Formula & Space group & Functional & Elastic stiffness constant C$_{13}$ [GPa] & Elastic stiffness constant C$_{33}$ [GPa] & Elastic stiffness constant C$_{44}$ [GPa] & Poisson's ratio ν$_H$ in the Hill approximation & Aggregate compressional wave velocity V$_P$ [km s⁻¹] & Shear sound speed (polycrystalline) [km s⁻¹] \\
\hline
Ba$_5$Bi$_2$OTe & P4/mmm & GGA-PBEsol & 17.82 & 60.86 & 14.08 & 0.264 & 3.130 & 1.773 \\